Calculations on rutile WO2 ((110) in-plane biaxial strain of -3%) with PBEsol (remark: doubtful) yield an E(ε) − E(0) of 54.50 meV/atom.